DFT results

LaGeAsO6 [P-6c2, hexagonal] / DFT-r2SCAN / density 5.75 g/cc / cohesive energy (E_coh) 5.39 eV/atom
Sm2V2O7 [Fd-3m, cubic] / r2SCAN+U / bulk modulus B0 208 GPa
Mg4InGa3Sb4Se4 [Pm] / DFT-HSE06 / calculated band gap 1.03 eV
NaLaTaVO6 [Pc, monoclinic] / r2SCAN+U / magnetic moment 0.00 μB per atom
Zr3TiN4 [I4/mmm, tetragonal] / linear response in PBEsol / λep 0.85
Ta8MoGa2Sn [C2/c, monoclinic] / DFT-r2SCAN / atomic volume 17.5 A^3/atom
Y3ON [C2/m, monoclinic] / DFT-r2SCAN / heat of formation -2.00 eV/atom
(010)-oriented Sc4Ga4Ti7GeNb4Sb4O48 surface [Cm, monoclinic] / DFT-r2SCAN / surface energy γ 1.09 J/m²
BaAcH4 [P4/mmm], wavelength: 633, thickness: 10 / r2SCAN, from the optical spectrum / Drude plasma energy ħω_p 3.35 eV
KHfSb [P4/nmm, tetragonal] / DFT-r2SCAN / atomic volume 31.3 A^3/atom
Sc2ZnB6 [P6/mmm, hexagonal] / DFT-r2SCAN / heat of formation -0.51 eV/atom
Pd5Au2O8 [P41212, tetragonal] / DFT-PBEsol / atomic volume 13.0 A^3/atom
Zr2Si (dizirconium silicide) [I4/mcm, tetragonal] / anisotropic Eliashberg theory in r2SCAN / anisotropic Eliashberg Tc with the r2SCAN functional (incl. SOC correction, if any) 0.0 K
LaNiC2 (lanthanum nickel dicarbide) [Amm2, orthorhombic] / DFT-r2SCAN / atomic volume 13.9 A^3/atom
TlNi3ScHf3Te8 [Cm] / r2SCAN, from the elastic constants / polycrystalline longitudinal sound velocity 2.52 km/s / shear-wave speed in the polycrystal 1.45 km/s / Debye temperature θD calculated from elastic constants 130 K
(301)-oriented Pd2AgHg surface [I4/mmm, tetragonal] / DFT-PBEsol / surface energy γ 1.39 J/m²
AlSeBr [P3m1] / r2SCAN+rVV10 / calculated band gap 3.19 eV
Sc3InO2 [Pmmn, orthorhombic] / Meep, on r2SCAN / WGP extinction ratio at 365 nm 18.1 dB / wire-grid polarizer transmittance at 365 nm 62 %
WMoSe2S2 [Pmma, orthorhombic] / HSE06+D3 / atomic volume 17.8 A^3/atom
CuCd3AlTe5 [P1, triclinic], bands: hse06, direction: fastest, kelvin: 300, field: 100, length: 50 / ensemble Monte Carlo (on r2SCAN's valleys corrected by HSE06) / electron ⟨v⟩ over the first 50 nm travelled at F = 100 kV/cm 3.89 10⁷ cm/s / electron mobility parallel to the electric field (Monte Carlo) 1400 cm² V⁻¹ s⁻¹
TiTa4Fe6Sb5 [I-4] / DFT-r2SCAN (remark: the magnetic order is undecided) / site magnetic moment (max.) 1.30 μB / magnetisation μ0M 0.04 T / magnitude of the spin polarisation P at the Fermi energy 100 % / energy of the lowest non-ferromagnetic order relative to the ferromagnetic state 2 meV per magnetic atom
Tl2NiTiO6 [P21/c, monoclinic] / r2SCANh / atomic volume 11.2 A^3/atom
CoNi2Be3 [P-3m1] / DFT-r2SCAN / atomic volume 8.6 A^3/atom
CsSbTe4 [P21/m, monoclinic] / Boltzmann equation in r2SCAN+rVV10 / mean relative phonon linewidth at room temperature (BTE, r2SCAN) 8.40 %